First-principles data

Rb2PdF6 (P6_3mc, hexagonal) | the Bethe-Salpeter equation for an X-ray absorption spectrum (on r²SCAN's bands) (remark: at one of F's 2 sites) | σ_abs at the first F K-edge XAS peak (BSE): 2.00 Mb
Y12Co6Cu (Im-3, cubic) | r2SCAN | ρ: 5.48 g cm⁻³ | formation energy with respect to competing phases: 63 meV atom⁻¹ | crystal binding energy relative to isolated atoms: 4.34 eV per atom | density of states at the Fermi energy: 0.71 per eV per atom
Th5GeSe4 (Immm), (105) surface | r2SCAN | work function Φ: 2.88 eV
AgSbSiO5 (Pnna, orthorhombic) | r²SCAN0 | calculated bandgap: 4.84 eV
CuFeO3 (R-3), start: r²SCAN | DFT (r²SCAN) | r²SCAN bandgap before the G₀W₀ correction: 0.43 eV
C-type AlP3O9 (Cc, monoclinic) | HSE06 | calculated direct band gap: 8.01 eV
BaCu2SnS4 (P3121) | HSE06 | κ_L along the highest-κ_L direction (BTE, HSE06, 300 K): 1.57 W m⁻¹ K⁻¹
spinel HgIn2S4 | r²SCAN's bands fitted to HSE06's (with spin-orbit coupling) | HSE06 band gap of the underlying bands, including spin–orbit coupling: 1.50 eV
PdSbSe (P213) | r2SCAN | compression modulus: 91 GPa
RaTa8O14 (Pbam), temperature: 600, bands: hse06, carriers: holes, doping: 19 | r²SCAN's bands fitted to HSE06's (without spin-orbit coupling) | HSE06 band gap of the band structure used: 1.02 eV
SrPbTi2O6 (Amm2), gap: HSE06, wavelength: 633, pitch: 285, height: 316 | r²SCAN with the gap of HSE06, with independent particles | index of refraction of the film at 633 nm: 2.41 | film k at 633 nm: 0.00
wadeite-type Rb2TiSi3O9 | HSE06 | formation energy: -2.84 eV per atom
LiAsO3 (C2/c, monoclinic) | HSE06 | calculated bandgap: 5.31 eV
La3AlC3 (Pmma, orthorhombic) | r2SCAN | total magnetic moment per atom: 0.00 Bohr magnetons per atom
ilmenite-type ZnSnO3 (R-3) | HSE06, on the structure from r²SCANh, of the electrons alone, at long wavelengths | HSE06 refractive index: 1.991 | optical birefringence from the HSE06 hybrid functional: 0.071
Ba2CdTe3 (Pnma) | r²SCAN+rVV10 | orientationally averaged coefficient of linear thermal expansion α_L at 300 K from fully quasiharmonic r²SCAN calculations: 17.7 ppm/°C | percentage of the positive CTE contribution offset by negative-Grüneisen modes at 300 K (r2SCAN): 0.00 % | adiabatic temperature rise per unit pressure at 300 K from dispersion-corrected r2SCAN: 13.31 K/GPa